{"formula": "Pd6 Zn5", "sg": "I4/mmm, No. 139", "xc": "r²SCAN", "ΔH_f [eV per atom]": -0.56}
{"formula": "TiTaTe4", "sg": "P2/m", "xc": "r2SCAN+D4", "ΔH_f [eV per atom]": -0.62}
{"formula": "Cd1 I1 In1 Te1", "sg": "R3m, No. 160", "xc": "r2SCAN+rVV10", "ΔH_f [eV per atom]": -0.42}
{"formula": "C3 Ti2 V1", "sg": "P6₃/mmc, No. 194", "xc": "r²SCAN", "ΔH_f [eV per atom]": -0.81}
{"formula": "F12 O6 Rh1 Sc2 Ta3", "sg": "P-3, No. 147", "xc": "r2SCAN+rVV10", "ΔH_f [eV per atom]": -3.37}
{"formula": "Be2VN3", "sg": "Cc", "xc": "r²SCAN", "ΔH_f [eV per atom]": -1.09}
{"formula": "C1 La2 N10 Si6 Th1", "sg": "Cmm2, No. 35", "xc": "r²SCAN", "ΔH_f [eV per atom]": -1.40}
{"formula": "Ir4 Rh1", "sg": "Immm, No. 71", "xc": "r²SCAN", "ΔH_f [eV per atom]": -0.01}